Computed values

ordered Mo0.25W0.75O3 (space group Cm) / r2SCAN meta-GGA / calculated band gap: 1.6 eV
Ga2AlInAs3Sb (space group Cm), +2% biaxial strain in the (100) plane / evGW0@r2SCAN / calculated band gap: 0.8 eV
ordered Mg0.5Zn0.5SiO3 (space group I222) / DFT-LDA / calculated band gap: 4.0 eV
HgGaBr4 (space group P-1), pressurized to 1.5 GPa / evGW0@PBEsol / calculated band gap: 4.2 eV
PtPdTe3S (space group Cm) / HSE06+D3(BJ) / calculated band gap: 0.0 eV
PbTiTeO6 (space group P312) / HSE06 hybrid DFT / calculated band gap: 2.7 eV
TiZr2Pt (space group Ama2), on the lattice of TiNb2Pt / HSE06 hybrid DFT / calculated band gap: 0.0 eV
CdAs2 (space group I4122) / GW (G0W0 from PBE) / calculated band gap: 0.6 eV; vs experiment: band gap = 1.0 eV (298 K)
bixbyite In2O3 (space group Ia-3), +1.5% biaxial strain in the (111) plane / DD-r2SCANH / calculated band gap: 3.4 eV; vs experiment: unstrained In2O3 (cubic, Ia-3): band gap = 2.8 eV
ordered Ga0.75Al0.25P (space group P3m1), in the Ga3AlAs4 lattice / HSE06 hybrid DFT / calculated band gap: 1.9 eV
AlBN2 (space group P-4m2), pressurized to 5 GPa / HSE06 hybrid DFT / calculated band gap: 4.5 eV
Zr2Mo (space group Fmmm) / DFT-LDA / calculated band gap: 0.0 eV
ordered Sr0.5Ca0.5PbTe0.5S1.5 (space group Pm), in the SrCaSn2TeS3 lattice / r2SCAN meta-GGA / calculated band gap: 1.9 eV
β-molybdenum digermanide (space group I4/mmm), sheared by +3% between the [001] and [100] axes / HSE12 / calculated band gap: 0.0 eV; vs experiment: unstrained MoGe2 (phase not stated): band gap = 0 eV (metallic, no gap)
ordered Mg0.5Cd0.5S (space group I4_1/amd) / N12-SX / calculated band gap: 1.7 eV
titanium(II) sulfide (TiS) (space group I4_1md) / MS1 / calculated band gap: 0.0 eV
LiCa2PSe (space group P4/mmm), -3% equibiaxial strain in (001) / evGW0@r2SCAN / calculated band gap: 2.8 eV
silver aluminum oxide (AgAlO2) (space group I-42d) / HSE06 hybrid DFT / calculated band gap: 2.3 eV; vs experiment: AgAlO2 (β, cristobalite type): band gap = 2.95 eV
SrAuLiSi2 (space group I-4m2) / r2SCAN meta-GGA / calculated band gap: 0.0 eV
Na2Ni3Se4 (space group Fmmm) / HSE06 hybrid DFT / calculated band gap: 1.1 eV
MgLa2SnO6 (space group R-3) / B3LYP / calculated band gap: 6.1 eV
Cu4ZnAl (space group C2/m), +0.75% equibiaxial strain in (100) / DFT-LDA / calculated band gap: 0.0 eV
niobia (Nb2O5) (space group C2/m), uniaxial strain ∥ [001]: +2% / r2SCAN meta-GGA / calculated band gap: 3.1 eV; vs experiment: unstrained Nb2O5 (U3O8 type): band gap = 3.3 eV
α-oxygen (O) / HSE06+D3(BJ) / calculated band gap: 4.6 eV